Within WC, ZnMg₃O₂S₂ (#25) (remark: doubtful: it includes the strain energy of another functional's geometry) is found to have an energy of mixing ΔE_mix (reference states: Mg₂OS and Zn₂OS, both in space group Pmmn) of -33.03 meV/atom.